Relaxed structures from a DFT study of In on Al's site at the As core of the 30° Shockley partial in AlAs (F-43m)

They can include metastable forms and reference structures, such as a clean host or a free molecule. Learned potentials proposed many of the starting structures, and made any amorphous part.

The defect in the dipole's cell (Al287As288In, charge +2), relaxed in r2SCAN:
576
Lattice="21.4726 -19.6914 0.9582 20.3661 19.6914 -0.876 0 0 16.0645" pbc="T T T"
As 12.514 9.414 -0.376
Al 14.85 10.225 -0.259
Al 28.768 10.237 -0.314
As 17.22 6.14 -0.204
As 24.184 6.134 -0.169
Al 19.542 6.951 -0.17
Al 26.489 6.957 -0.223
As 19.514 9.408 -0.189
As 26.464 9.407 -0.233
Al 21.833 10.222 -0.183
As 14.876 12.694 -0.241
As 21.833 12.68 -0.153
Al 17.211 13.505 -0.165
Al 24.147 13.495 -0.181
As 21.946 2.854 -0.083
Al 17.301 3.685 -0.139
Al 24.248 3.681 -0.105
As 17.273 15.969 -0.084
As 24.165 15.951 -0.109
Al 19.61 16.803 -0.056
Al 15.245 0.41 0.041
Al 22.07 0.4 0.043
As 13.006 -0.486 0.117
Al 26.906 -2.872 0.24
Al 13.024 -2.942 0.274
As 29.337 -6.949 0.384
As 31.687 -3.606 0.385
Al 10.745 -6.308 0.462
Al 31.667 -6.102 0.479
As 10.78 -3.898 0.47
As 8.403 -7.016 0.59
Al 6.098 -2.914 0.701
Al 34.046 -2.857 0.803
As 6.135 -0.445 0.829
Al 3.902 0.44 0.943
As 41.263 -0.423 1.043
Al 38.968 0.417 1.096
As 34.248 -0.394 1.165
As 4.21 2.885 1.185
Al 6.561 3.69 1.24
As 6.651 6.151 1.363
Al 34.576 3.779 1.46
As 34.593 6.215 1.502
Al 8.99 6.962 1.534
As 11.505 2.769 1.557
Al 11.348 10.261 1.608
As 32.259 3.043 1.664
As 13.709 6.137 1.71
Al 29.949 7.015 1.659
As 29.941 9.454 1.675
As 9.588 -0.612 1.756
Al 13.789 3.676 1.772
Al 27.701 3.701 1.845
As 20.708 6.133 1.847
As 27.66 6.152 1.778
Al 16.041 6.953 1.789
Al 23.021 6.95 1.839
As 16.023 9.416 1.762
As 22.993 9.405 1.822
Al 18.352 10.227 1.816
Al 25.305 10.221 1.784
As 18.365 12.689 1.846
As 25.299 12.674 1.811
As 18.463 2.86 1.898
As 25.414 2.859 1.908
Al 20.777 3.677 1.913
Al 20.689 13.507 1.865
As 20.738 15.968 1.945
Al 23.06 16.801 1.927
As 30.124 -0.425 2.028
Al 11.797 0.376 2.039
Al 25.556 0.407 2.03
As 16.312 -0.417 2.107
As 23.259 -0.424 2.054
Al 18.614 0.408 2.063
Al 32.266 0.674 2.107
As 18.758 -16.816 2.187
Al 21.079 -15.984 2.153
As 21.145 -13.526 2.237
Al 23.471 -12.708 2.247
As 21.083 -3.692 2.186
Al 16.442 -2.873 2.212
Al 23.397 -2.878 2.193
Al 16.542 -12.678 2.297
As 16.537 -10.229 2.326
As 23.493 -10.247 2.279
Al 18.852 -9.417 2.281
Al 25.821 -9.434 2.324
As 18.827 -6.962 2.267
As 25.814 -6.97 2.3
Al 14.186 -6.167 2.348
Al 21.143 -6.149 2.252
As 14.145 -3.711 2.308
As 28.103 -3.688 2.286
Al 30.43 -2.865 2.338
Al 28.14 -6.154 2.372
Al 9.563 -3.015 2.394
As 30.49 -10.256 2.459
Al 11.896 -9.446 2.46
As 11.883 -7.002 2.493
As 32.84 -6.948 2.515
Al 7.241 -6.208 2.61
Al 35.185 -6.171 2.716
As 7.253 -3.758 2.664
Al 7.463 0.384 2.725
As 35.241 -3.703 2.794
Al 37.599 -2.895 2.891
As 2.834 -0.426 2.962
Al 0.544 0.42 3.013
As 37.818 -0.435 3.089
Al 35.548 0.411 3.152
As 7.679 2.786 3.244
As 35.682 2.874 3.423
Al 33.438 7.01 3.532
In 10.184 3.582 3.632
As 10.182 6.214 3.586
As 12.525 9.439 3.642
Al 31.106 3.847 3.682
As 31.107 6.267 3.664
Al 12.532 6.967 3.695
Al 28.779 10.245 3.699
As 14.948 2.855 3.835
As 28.868 2.877 3.846
As 17.213 6.133 3.813
As 24.191 6.137 3.846
Al 19.537 6.948 3.847
Al 26.496 6.966 3.791
As 19.515 9.408 3.827
As 26.472 9.418 3.782
Al 14.858 10.241 3.76
Al 21.835 10.225 3.833
As 14.874 12.707 3.78
Al 24.162 13.506 3.835
As 21.951 2.857 3.931
Al 17.279 3.674 3.886
Al 24.251 3.682 3.909
As 21.845 12.686 3.863
Al 17.209 13.509 3.856
As 17.261 15.971 3.943
As 24.213 15.969 3.907
Al 28.959 0.417 4.026
Al 19.595 16.801 3.965
As 19.804 -0.42 4.065
As 26.687 -0.428 4.073
Al 15.087 0.406 4.081
Al 22.1 0.404 4.053
As 22.215 -16.812 4.157
Al 17.625 -15.979 4.213
Al 24.548 -15.985 4.169
As 17.613 -3.696 4.216
As 24.577 -3.699 4.222
Al 19.918 -2.875 4.185
As 12.75 -0.433 4.191
As 17.676 -13.521 4.29
As 24.626 -13.526 4.259
Al 19.994 -12.7 4.254
Al 26.96 -12.712 4.324
As 20.006 -10.241 4.286
As 26.994 -10.246 4.346
Al 15.381 -9.424 4.347
Al 22.327 -9.427 4.284
As 15.359 -6.975 4.34
As 22.309 -6.968 4.268
Al 17.667 -6.151 4.277
Al 24.632 -6.158 4.295
Al 12.96 -2.886 4.299
Al 26.895 -2.879 4.262
As 13.072 -10.247 4.436
As 29.34 -6.951 4.404
As 31.7 -3.612 4.4
Al 29.327 -9.429 4.453
Al 10.69 -6.147 4.485
Al 31.671 -6.108 4.496
As 10.646 -3.659 4.498
As 8.397 -6.996 4.605
Al 6.171 -2.912 4.721
Al 34.071 -2.883 4.799
As 6.424 -0.45 4.82
Al 4.087 0.407 4.937
As 41.21 -0.426 5.078
Al 38.925 0.42 5.138
Al 32.234 0.675 5.087
As 34.376 -0.436 5.152
As 4.238 2.865 5.214
Al 6.58 3.671 5.277
As 6.662 6.137 5.372
Al 34.588 3.775 5.452
As 34.596 6.212 5.519
As 32.281 3.023 5.647
Al 8.994 6.96 5.577
Al 11.347 10.261 5.629
As 13.699 6.121 5.73
Al 29.946 7.021 5.693
As 29.94 9.459 5.697
As 11.475 2.75 5.827
Al 13.783 3.655 5.836
Al 27.696 3.705 5.842
As 27.657 6.156 5.795
Al 16.033 6.945 5.807
As 16.021 9.409 5.777
As 22.991 9.403 5.838
Al 18.351 10.223 5.832
Al 25.303 10.216 5.8
As 25.293 12.668 5.832
As 18.467 2.861 5.911
As 25.411 2.859 5.925
Al 20.78 3.677 5.926
As 20.709 6.133 5.861
Al 23.022 6.949 5.852
As 18.368 12.685 5.859
Al 20.692 13.506 5.878
Al 23.065 16.804 5.93
As 30.241 -0.385 6.017
Al 18.627 0.408 6.045
As 20.744 15.967 5.953
As 16.331 -0.424 6.058
As 23.247 -0.425 6.087
Al 25.539 0.407 6.069
As 18.748 -16.814 6.209
Al 21.071 -15.981 6.175
As 21.081 -3.693 6.208
Al 16.442 -2.878 6.211
Al 23.395 -2.88 6.213
As 21.142 -13.523 6.255
Al 16.543 -12.678 6.313
Al 23.466 -12.7 6.266
As 16.537 -10.229 6.348
As 23.494 -10.241 6.295
Al 18.852 -9.417 6.3
Al 25.822 -9.429 6.344
As 18.825 -6.962 6.289
As 25.819 -6.964 6.316
Al 14.189 -6.171 6.347
Al 21.142 -6.15 6.271
As 14.144 -3.717 6.284
As 28.118 -3.675 6.298
Al 30.446 -2.837 6.34
Al 11.683 0.351 6.301
Al 11.896 -9.449 6.443
As 11.885 -7.007 6.439
Al 28.147 -6.145 6.389
As 30.49 -10.258 6.493
As 32.838 -6.947 6.537
Al 7.236 -6.224 6.639
Al 9.538 -3.02 6.633
Al 35.18 -6.163 6.74
As 7.233 -3.78 6.721
As 35.227 -3.69 6.829
Al 37.584 -2.884 6.915
As 2.863 -0.42 6.912
Al 0.569 0.42 6.988
Al 7.372 0.433 6.953
As 37.744 -0.418 7.132
Al 35.462 0.465 7.223
As 9.544 -0.616 7.259
As 7.785 2.855 7.289
As 35.665 2.907 7.45
Al 33.433 7.018 7.546
As 10.174 6.085 7.607
Al 10.17 3.605 7.672
Al 31.106 3.768 7.681
As 31.121 6.21 7.673
Al 12.509 6.937 7.712
As 12.514 9.414 7.657
Al 28.768 10.236 7.719
As 17.221 6.142 7.829
Al 26.489 6.956 7.81
As 19.515 9.41 7.844
As 26.464 9.407 7.8
Al 14.85 10.225 7.773
As 14.875 12.694 7.791
As 14.993 2.855 7.866
As 21.946 2.854 7.948
As 28.851 2.893 7.856
Al 17.304 3.687 7.907
Al 24.248 3.68 7.926
As 24.184 6.134 7.863
Al 19.543 6.953 7.863
Al 21.835 10.223 7.85
As 21.836 12.681 7.88
Al 17.211 13.505 7.868
Al 24.15 13.497 7.852
As 17.273 15.969 7.949
As 24.171 15.955 7.925
Al 29.033 0.456 7.994
Al 19.609 16.803 7.977
As 19.765 -0.418 8.086
As 26.749 -0.417 8.074
Al 15.251 0.411 8.081
Al 22.07 0.4 8.074
As 22.219 -16.813 8.169
Al 17.621 -15.976 8.235
Al 24.549 -15.986 8.183
As 17.594 -3.691 8.233
As 24.587 -3.693 8.237
Al 19.904 -2.872 8.202
As 13.012 -0.482 8.184
As 17.675 -13.52 8.308
As 24.629 -13.526 8.268
Al 19.994 -12.699 8.272
Al 26.966 -12.723 8.335
As 20.009 -10.241 8.302
Al 22.329 -9.425 8.302
As 22.315 -6.966 8.284
Al 24.637 -6.154 8.31
Al 17.655 -6.148 8.294
Al 13.025 -2.94 8.32
Al 26.906 -2.872 8.273
As 26.995 -10.253 8.361
Al 15.37 -9.419 8.363
As 15.342 -6.966 8.358
As 29.337 -6.949 8.424
As 31.687 -3.607 8.419
As 13.052 -10.226 8.452
Al 29.324 -9.426 8.477
Al 10.746 -6.311 8.495
Al 31.667 -6.103 8.514
As 10.782 -3.902 8.503
As 8.404 -7.018 8.624
Al 6.105 -2.905 8.738
Al 34.046 -2.858 8.836
As 6.15 -0.432 8.875
Al 3.911 0.441 8.979
As 41.261 -0.423 9.077
Al 38.967 0.416 9.129
As 34.247 -0.395 9.197
As 4.236 2.884 9.229
Al 6.599 3.681 9.293
As 6.654 6.143 9.399
Al 34.574 3.779 9.492
As 34.592 6.215 9.534
Al 9 6.929 9.585
Al 11.345 10.252 9.643
As 11.448 2.813 9.717
As 32.258 3.043 9.695
As 13.708 6.136 9.742
Al 29.95 7.014 9.691
As 29.942 9.453 9.707
As 9.598 -0.62 9.789
Al 13.771 3.676 9.825
As 27.66 6.152 9.81
Al 16.04 6.952 9.822
As 16.022 9.414 9.794
Al 18.35 10.226 9.849
Al 25.306 10.221 9.816
As 25.3 12.674 9.844
As 18.471 2.859 9.936
As 25.415 2.859 9.939
Al 20.782 3.678 9.947
Al 27.702 3.701 9.876
As 20.709 6.133 9.879
Al 23.022 6.951 9.871
As 22.993 9.406 9.855
As 18.364 12.689 9.878
Al 20.689 13.507 9.897
As 20.739 15.968 9.978
Al 23.06 16.802 9.959
As 16.318 -0.419 10.143
As 23.26 -0.424 10.085
As 30.123 -0.425 10.06
Al 11.789 0.396 10.095
Al 18.619 0.407 10.097
Al 25.556 0.407 10.062
Al 32.265 0.674 10.137
As 18.756 -16.816 10.222
Al 21.076 -15.983 10.19
As 21.084 -3.693 10.216
Al 16.445 -2.875 10.246
Al 23.397 -2.878 10.224
As 21.144 -13.525 10.27
Al 16.541 -12.679 10.329
Al 23.47 -12.706 10.281
As 23.492 -10.246 10.312
Al 18.852 -9.417 10.312
As 18.827 -6.963 10.298
As 25.813 -6.971 10.333
Al 21.143 -6.149 10.283
As 14.149 -3.716 10.346
As 28.102 -3.686 10.319
As 16.537 -10.23 10.357
Al 25.819 -9.435 10.358
Al 14.187 -6.171 10.382
Al 28.138 -6.152 10.408
Al 9.567 -3.02 10.428
Al 30.429 -2.865 10.371
As 30.494 -10.282 10.502
Al 11.897 -9.447 10.492
As 11.884 -7.004 10.527
As 32.839 -6.955 10.549
Al 7.242 -6.209 10.643
Al 35.183 -6.175 10.75
As 7.256 -3.759 10.697
As 35.24 -3.706 10.827
Al 7.499 0.411 10.763
Al 37.597 -2.897 10.923
As 2.834 -0.425 10.993
Al 0.545 0.42 11.045
As 37.816 -0.437 11.121
Al 35.546 0.41 11.185
As 7.819 2.822 11.289
As 35.68 2.874 11.456
Al 10.19 3.587 11.643
As 10.181 6.072 11.623
Al 33.438 7.01 11.564
Al 31.105 3.847 11.715
As 31.107 6.266 11.696
Al 12.511 6.932 11.728
As 12.513 9.411 11.674
Al 28.78 10.245 11.732
As 17.213 6.132 11.846
Al 26.497 6.966 11.823
As 26.472 9.418 11.814
Al 14.847 10.226 11.792
As 14.869 12.696 11.812
As 14.952 2.853 11.87
As 28.868 2.877 11.878
Al 17.281 3.674 11.92
Al 24.255 3.683 11.941
As 24.193 6.137 11.878
Al 19.537 6.948 11.879
As 19.515 9.408 11.859
Al 21.835 10.226 11.866
As 21.846 12.687 11.895
Al 17.204 13.503 11.888
Al 24.163 13.508 11.867
As 24.217 15.972 11.938
As 21.956 2.856 11.963
As 17.258 15.967 11.974
Al 19.592 16.799 11.996
As 19.808 -0.422 12.098
As 26.686 -0.426 12.105
Al 15.089 0.404 12.114
Al 22.104 0.403 12.086
Al 28.959 0.417 12.058
As 22.22 -16.812 12.189
Al 17.622 -15.978 12.245
Al 24.555 -15.985 12.201
As 17.616 -3.699 12.248
Al 19.92 -2.876 12.218
As 12.753 -0.435 12.228
As 17.674 -13.521 12.322
As 24.626 -13.525 12.291
Al 19.992 -12.698 12.286
As 20.004 -10.24 12.318
Al 22.325 -9.425 12.316
As 22.308 -6.967 12.3
Al 17.669 -6.153 12.31
Al 24.631 -6.158 12.326
As 24.577 -3.698 12.254
Al 12.962 -2.888 12.334
Al 26.893 -2.877 12.294
Al 26.961 -12.714 12.356
As 26.994 -10.247 12.377
Al 15.382 -9.427 12.379
As 15.362 -6.98 12.372
As 29.34 -6.956 12.436
As 31.7 -3.614 12.432
As 13.073 -10.248 12.469
Al 29.328 -9.437 12.486
Al 10.692 -6.148 12.519
Al 31.67 -6.111 12.528
As 10.648 -3.66 12.533
As 8.398 -6.997 12.638
Al 6.175 -2.902 12.749
Al 34.07 -2.885 12.832
As 6.431 -0.436 12.841
Al 4.09 0.411 12.964
As 41.208 -0.427 13.107
Al 32.234 0.674 13.12
As 34.375 -0.437 13.185
Al 38.923 0.419 13.169
As 4.263 2.868 13.235
Al 6.613 3.672 13.292
As 6.662 6.138 13.404
Al 34.587 3.775 13.485
As 34.596 6.212 13.552
Al 9.003 6.929 13.594
As 11.401 2.782 13.725
As 32.28 3.023 13.679
Al 29.946 7.02 13.726
As 29.94 9.458 13.73
Al 11.346 10.254 13.659
Al 13.745 3.65 13.845
As 13.696 6.116 13.763
As 27.658 6.156 13.827
Al 16.031 6.94 13.839
As 16.019 9.405 13.809
Al 25.304 10.217 13.832
As 18.475 2.859 13.939
Al 27.697 3.705 13.875
As 20.71 6.133 13.893
Al 23.023 6.949 13.884
As 22.992 9.404 13.87
Al 18.348 10.22 13.863
As 18.366 12.683 13.891
As 25.294 12.669 13.864
Al 20.69 13.505 13.909
As 30.241 -0.385 14.049
As 25.412 2.86 13.958
Al 20.785 3.678 13.957
As 20.743 15.966 13.984
Al 23.064 16.805 13.959
As 16.334 -0.426 14.09
As 23.248 -0.425 14.12
Al 18.629 0.406 14.077
Al 25.54 0.407 14.102
As 18.746 -16.814 14.239
Al 21.068 -15.98 14.203
As 21.082 -3.694 14.241
Al 16.445 -2.881 14.243
Al 23.395 -2.88 14.245
As 21.14 -13.522 14.286
Al 16.543 -12.679 14.346
Al 23.465 -12.698 14.296
As 23.492 -10.239 14.326
Al 18.852 -9.417 14.333
As 18.826 -6.963 14.322
As 25.818 -6.963 14.347
Al 21.142 -6.15 14.304
As 14.15 -3.725 14.313
As 28.117 -3.674 14.329
Al 11.661 0.384 14.309
As 16.537 -10.23 14.381
Al 25.82 -9.428 14.373
Al 14.191 -6.177 14.378
Al 28.145 -6.143 14.418
Al 30.445 -2.837 14.372
As 30.495 -10.281 14.515
Al 11.896 -9.45 14.476
As 11.886 -7.008 14.473
As 32.837 -6.953 14.568
Al 7.237 -6.221 14.669
As 7.234 -3.777 14.748
Al 9.539 -3.013 14.665
Al 35.179 -6.167 14.772
As 35.226 -3.693 14.861
Al 37.583 -2.885 14.947
As 2.86 -0.419 14.938
Al 0.567 0.42 15.015
Al 7.365 0.435 14.983
As 37.744 -0.419 15.163
As 9.539 -0.607 15.289
Al 35.462 0.465 15.255
As 7.775 2.856 15.325
As 35.665 2.907 15.482
Al 10.165 3.604 15.643
As 10.173 6.085 15.64
Al 33.433 7.018 15.579
Al 31.107 3.768 15.714
As 31.121 6.21 15.706
Al 12.508 6.936 15.744
As 14.989 2.854 15.87
As 28.852 2.893 15.889
Al 29.033 0.456 16.027
As 19.765 -0.418 16.12
As 26.749 -0.417 16.107
As 22.219 -16.813 16.192
Al 24.549 -15.983 16.197
Al 19.904 -2.873 16.235
Al 17.621 -15.976 16.267
As 17.675 -13.52 16.34
As 24.628 -13.524 16.296
Al 19.994 -12.699 16.304
As 20.009 -10.241 16.335
Al 22.329 -9.425 16.334
As 22.315 -6.966 16.317
Al 24.637 -6.154 16.342
Al 17.656 -6.148 16.327
As 17.595 -3.691 16.266
As 24.587 -3.693 16.269
Al 26.964 -12.718 16.363
As 26.994 -10.249 16.389
Al 15.37 -9.42 16.396
As 15.343 -6.967 16.392
As 13.053 -10.226 16.485
Al 29.324 -9.426 16.493
